* Hf2Fe4SnC (P4/mmm): r2SCAN meta-GGA (remark: doubtful) density of electronic states g(E) within roughly 0.2 eV on either side of the Fermi level 0.073 states/eV per atom
* Ti2NBr (Pmm2), +1.5% biaxial strain in the (001) plane, other dimensions held: rev-vdW-DF2 density of electronic states g(E) within roughly 0.2 eV on either side of the Fermi level 0.586 states/eV per atom, average band velocity magnitude at E$_{F}$ 2.148 10⁵ m/s
* Co2CrSi (Fm-3m): GGA-PBEsol density of electronic states g(E) within roughly 0.2 eV on either side of the Fermi level 0.569 states/eV per atom, average band velocity magnitude at E$_{F}$ 1.894 10⁵ m/s, spin polarisation near the Fermi level 98.79 %, maximum site-projected spin moment 1.966 μB
* LiSc2Ga2 (P4/mbm), -1.2% biaxial strain in the (100) plane: r2SCAN+rVV10 density of electronic states g(E) within roughly 0.2 eV on either side of the Fermi level 0.695 states/eV per atom